{"formula": "CH3C_ads on nickel (111)", "xc": "rev-vdW-DF2", "shortest bond from adsorbate C to surface Ni [Å]": 1.85, "C-C bond length within the adsorbate [Å]": 1.49, "C-H bond length within the adsorbate [Å]": 1.10}